| Crystal | Symmetry | Functional | Mean Tl Bader volume [Å³] | Mean In Bader volume [Å³] | Mean Br Bader volume [Å³] |
|---|---|---|---|---|---|
| Br4InTl | P2/c, No. 13 | r2SCAN+rVV10 | 31.7 | 18.9 | 39.7 |